{"formula": "Ti2Cu3Al", "sg": "P63/mmc", "case": "(10-10) surface", "xc": "r²SCAN", "work function Φ [eV]": 3.96}
{"formula": "Heusler Co2MnSi", "sg": "Fm-3m", "case": "(110) surface", "xc": "r²SCAN", "work function Φ [eV]": 4.71}
{"formula": "BaYCu2O5", "sg": "P4/mmm", "case": "(101) surface", "xc": "r²SCAN", "work function Φ [eV]": 3.90}
{"formula": "monoclinic Nb₂O₃", "sg": "C2/c", "case": "(101̄) face", "xc": "r²SCAN", "work function Φ [eV]": 3.33}
{"formula": "monoclinic BeNi₂Si", "sg": "P2₁", "case": "(101̄) face, NM calculation", "xc": "r²SCAN", "work function Φ [eV]": 4.66}
{"formula": "orthorhombic AlW₂B₂", "sg": "Cmmm", "case": "(130) face", "xc": "PBEsol", "work function Φ [eV]": 4.94}
{"formula": "cubic perovskite MoBaO₃", "case": "(110) face", "xc": "r²SCAN", "work function Φ [eV]": 3.72}
{"formula": "orthorhombic Ti₃BO", "sg": "Cmcm", "case": "(130) face", "xc": "r²SCAN", "work function Φ [eV]": 3.79}
{"formula": "tetragonal SnNbTi₂", "sg": "P4₂/mmc", "case": "(102) face", "xc": "r²SCAN", "work function Φ [eV]": 4.04}
{"formula": "Ti3N2", "sg": "R-3c", "case": "(11-23) surface", "xc": "r²SCAN", "work function Φ [eV]": 3.92}
{"formula": "cubic Al₁₂Mo", "sg": "Im3̄", "case": "(111) face", "xc": "r²SCAN", "work function Φ [eV]": 4.33}
{"formula": "monoclinic Al₃CuMn₂", "sg": "C2/m", "case": "(310) face", "xc": "r²SCAN", "work function Φ [eV]": 4.47}